Calculated properties

the reaction SiH3CH3* → CH3* + SiH3* on Si-terminated tetragonal MoSi2(112) precovered with 1.8 C6H6 per nm², 1.65 nm² cell by rev-vdW-DF2 → C-Si bond length in the transition state (breaking bond) 2.22 Å, ν‡ (magnitude of the imaginary frequency, fixed slab) 255 cm^-1, q_Bader(ads) at the TS -0.25 e, ZPE correction to E_a,fwd -0.02 eV